## 3R-MoSe2
PET-OMat-S+D3(BJ) (machine-learned potential) results
mean atomic volume: 19.7 Å³/atom

## tetragonal LuNi4As2 (001) (space group P4_2/mnm), 3.7 Å film
DFT (PBEsol) results
surface energy: 1.68 J m⁻²

## monoclinic RhSi (space group P2_1/c)
DFT (PBE) results
ΔEf: -0.80 eV per atom
measured: RhSi (P213): formation enthalpy -122.17 kJ/mol

## monoclinic Sb4S3Te3 (space group Cm), two-dimensional crystal, 3 layers
rev-vdW-DF2 results
remark: doubtful
electron affinity χ: 5.76 eV

## monoclinic In2ClI (space group C2/m)
DFT (PBEsol) results
remark: doubtful
static dielectric constant: 40.3

## Nb2CS2, two-dimensional crystal
DFT (PBEsol) results
density of states within about 0.4 eV of the Fermi energy: 0.269 states/eV per atom

## tetragonal ZrO2
DFT (PBEsol) results
calculated band-gap energy: 3.98 eV
measured: band gap 5.8 eV (tetragonal)

## trigonal Ga2SeS (space group P-3m1), neutral Ga vacancy (next to 1 Ga and 3 Se), 32-atom cell
PBE+D4 results
remark: doubtful: the moment doesn't fit the electron count, so bands are partly filled on this k-mesh
net spin magnetic moment per cell: 0.778 μ_B
largest on-site spin moment: 0.168 μ_B

## MgO, slab model of the (110) surface, about 7 Å thick, with Zn for the outermost Mg
TPSS results
E_vac − E_VBM: 5.62 eV

## SnPtSeS3, sheet
DFT (PBE) results
remark: doubtful: it includes the strain energy of another functional's geometry
mixing energy relative to isostructural SnPtS4 and SnPtSe4 sheets: 10.95 meV per atom

## monoclinic AlGaAs2 (010) (space group Cm), 9.9 Å film
DFT (r2SCAN) results
E_vac − E_VBM: 5.54 eV

## orthorhombic InGa2P3 (110) (space group Cmc2_1), 7.8 Å film
DFT (PBE) results
E_vac − E_VBM: 5.43 eV

## monoclinic Mo2S3Se (space group Pm), two-dimensional crystal, 1 layer
SCAN results
remark: doubtful: it includes the strain energy of another functional's geometry
ΔEf: -0.89 eV per atom

## MnBiSbTe4 (space group R3m), sheet, 1 layer
DFT (PBE) results
magnetic moment: 0.71 Bohr magnetons per atom

## orthorhombic In3AlTe4 (space group Cmcm)
PBE0 results
calculated band-gap energy: 1.37 eV

## monoclinic GeSiO4 (space group Pc), neutral Si vacancy, 24-atom cell
PBE+D3(BJ) results
calculated maximum bandgap in the neighbourhood of the Fermi energy: 2.172 eV
calculated highest occupied to lowest unoccupied eigenvalue gap: 1.311 eV

## cubic Pd (111) (space group Fm-3m), 11.2 Å film
RPBE results
remark: doubtful: it includes the strain energy of another functional's geometry
surface energy: 1.10 J m⁻²
measured: Pd (fcc, Fm-3m): mean surface energy 2.1 J/m²

## tetragonal ZrNbCN (space group P4/mmm), vanadium at the Zr position, 12.5% V
WC results
density of states within about 0.4 eV of the Fermi energy: 0.396 states/eV per atom

## tetragonal Ga4SbAs2P (space group P-42m)
GFN1-xTB (tight binding) results
Hill shear modulus: 28.96 GPa
VRH Young's modulus: 74.74 GPa
largest normal-mode wavenumber at the simulation cell's Brillouin-zone center: 281.1 1/cm

## zinc-blende ZnO (110), 6.5 Å film
DFT (PBEsol) results
average distance from each atom to its closest neighbor: 1.899 Å
separation of the film's two opposite outermost atomic planes: 4.871 Å
shortest nearest-neighbor distance: 1.854 Å

## orthorhombic Pt2GeSi (100) (space group Pmma), 5.0 Å film
DFT (LDA) results
density of states within about 0.2 eV of the Fermi energy: 0.168 states/eV per atom

## tetragonal ZrOS (space group P4/nmm), Se at the S position, 1 in 8
DFT (r2SCAN) results
substitution energy E_sub: 0.62 eV

## MgI2, Li at the Mg position in a sheet, 1 in 12
DFT (r2SCAN) results
WF: 6.75 eV

## L12 MnNi3 (111), 8.1 Å film
DFT (PBEsol) results
WF: 4.95 eV